Formula  Space group  Case  Method  Remark  Result  observed
Sc5SiS5  C2/m  (100) surface, 16.5 Å film  r2SCAN+D3(BJ)  -  surface energy 1.80 J/m²  -
Sn₃S₅Se  P31m, trigonal  two-dimensional crystal, number of layers: 2  r2SCAN+D3(BJ)  doubtful  electron affinity 5.08 eV  -
In₃GaAl₄As₈  Cm, monoclinic  -  optB86b-vdW  -  theoretical widest gap near the Fermi level 0.607 eV; theoretical gap between filled and empty levels 0.607 eV  -
TiNbMo2Al12  I4/mmm  neutral Al vacancy (next to 8 Al and 4 Mo), 32-atom cell, from the pure elements  DFT-PBEsol  -  formation energy 1.10 eV  -
SnGe₁₁  R3, rhombohedral  neutral missing germanium atom (site 4 of 7), Sn-rich case, periodic cell with 48 atoms  DFT-r2SCAN  -  formation energy 2.57 eV  -
fcc platinum(311)  -  t_film = 3.5 Å  MEAM (force field)  -  surface energy 1.87 J/m²  Pt (Fm-3m): mean surface energy 2.28 J/m² (at the melting point)
CaZnPH(11-20)  R-3m, rhombohedral  t_film = 6.0 Å  DFT-PBEsol  -  electron affinity 3.24 eV  -
ZrTi3Ru2  P4/mmm  W substituting for Ti (13-fold site), 1 in 12  SCAN  -  density of states within about 0.4 eV of the Fermi level 0.700 states/eV per atom  -
Co₄Pd₂Ni(11-20)  R3m, rhombohedral  t_film = 3.9 Å  EAM (force field)  -  surface energy 2.02 J/m²  -
Sc₉HfAl₂  P4/mmm, tetragonal  neutral missing scandium atom (site 4 of 4), 24 atoms per supercell  DFT-PBEsol  -  density of states within about 0.4 eV of the Fermi level 1.270 states/eV per atom  -
Pd₃AgTe(010)  P2₁/m, monoclinic  t_film = 4.7 Å  DFT-HSE06  -  theoretical band gap 0.00 eV  -
Hf₂Ti₂CN₃  P4/mmm, tetragonal  sulfur substituting for carbon, substitution level 1/4  DFT-PBEsol  -  substitution energy 0.26 eV  -
Ba₂CdZnO₂S₂  P3m1, trigonal  -  DFT-PBEsol  -  bulk modulus 59 GPa  -
Co4B6O13  I-43m  Bi substituting for Co, 1 in 8  DFT-r2SCAN  not the ground state  net spin moment of the cell 20 μB; largest spin moment on one atom 2.569 μB  -
TaRu3Si2  P4/mmm  (110) surface, 8.2 Å film  DFT-r2SCAN  -  mean distance to the nearest neighbour 2.517 Å; distance between the film's outermost nuclei 6.330 Å; shortest distance between two atoms 2.434 Å  -
MoPt₅(10-10)  P-62m, hexagonal  t_film = 16.6 Å  DFT-PBEsol  -  density of states within about 0.2 eV of the Fermi level 1.138 states/eV per atom  -
copper aluminate spinel  -  neutral copper on the aluminum site, 28 atoms per supercell  PBEsol+DMFT  -  largest lasting moment of a d shell in the paramagnet 1.590 μB; largest instantaneous moment of a d shell 1.675 μB  -
AgCu(001)  Cmmm, orthorhombic  t_film = 6.9 Å  DFT-r2SCAN  -  work function 4.14 eV  -
TeSe₂  -  neutral missing selenium atom in a sheet, 36 atoms per supercell  SG4  doubtful: the cells may differ in a second way, such as a distortion that only some of them made, so their differences needn't come from the stated change  ionization energy 5.22 eV  -
VTc  Pm-3m  (110) surface, 10.6 Å film  DFT-r2SCAN  -  surface energy 3.21 J/m²  -
BaRuIrGe₂  I-4m2, tetragonal  -  v2-sregTM  -  density of states within about 0.4 eV of the Fermi level 0.405 states/eV per atom  -
LaPdSb₂(100)  P4/nmm, tetragonal  t_film = 6.7 Å  DFT-HSE06  -  density of states within about 0.2 eV of the Fermi level 0.582 states/eV per atom  -
BaPtGa₂  R-3m, rhombohedral  -  DFT-PBEsol  -  density of states within about 0.2 eV of the Fermi level 0.796 states/eV per atom; mean Fermi velocity 4.498 10⁵ m/s; shear modulus (Hill average) 28.64 GPa; Young's modulus (Hill average) 75.24 GPa; elastic constant C11 140.1 GPa; elastic constant C12 65.14 GPa  -
Bi₂Sb₂Se₃Te₃  C2/m, monoclinic  neutral tellurium on the bismuth site, 30-atom supercell, referenced to the pure elements  HSE06+D3(BJ)  doubtful: it includes the strain energy of another functional's geometry  formation energy 1.80 eV  -
Pd₈Ag  I4/mmm, tetragonal  -  PET-OMAD-S (machine-learned potential)  -  bulk modulus 186 GPa  -
Hf2PdSi2  P4/mbm  Zr substituting for Hf, 1 in 12  SG4  -  substitution energy -0.18 eV  -
Y6NiGe2  P-62m  -  OFR2  -  density of states within about 0.4 eV of the Fermi level 1.254 states/eV per atom  -
V3Co  Pm-3n  -  DFT-PBEsol  -  density of states within about 0.4 eV of the Fermi level 1.030 states/eV per atom  -
Pb4SnTe5  I4/mmm  (100) surface, 4.5 Å film  DFT (LDA)  -  ionization energy 4.89 eV  -
Y₄Ag  I4/m, tetragonal  -  DFT-PBEsol  -  density of states within about 0.4 eV of the Fermi level 1.281 states/eV per atom  -
Ca₂MgZn₃  P6₃/mmc, hexagonal  neutral zinc on the calcium site, 36-atom supercell, referenced to the pure elements  DFT-PBEsol  -  formation energy 0.72 eV  -
KAsS₃  P2₁, monoclinic  neutral sulfur on the arsenic site, 30-atom supercell, referenced to the pure elements  DFT-r2SCAN  -  formation energy 1.25 eV  -